First-principles data

PET-OMat-S (machine-learned potential) gives ScGaZnO4 (R3m) (-1.5% uniaxial strain along [11-20]) a volume of 11.6 Å³ per atom.
PBE gives LuScO3 (lutetium scandate) (C2/m) a mean distance from the Sc site to its 4 nearest neighbours of 2.099 Å.
LDA gives Pb4SSeTe2 (Pm) (remark: doubtful: it includes the strain energy of another functional's geometry) a formation energy of -0.42 eV per atom.
PBE predicts that Sn2STe (P4/mmm) (on the lattice of Pb2STe) has a mean distance to the nearest neighbour of 3.158 Å and a mean distance from the Sn site to its 6 nearest neighbours of 3.163 Å.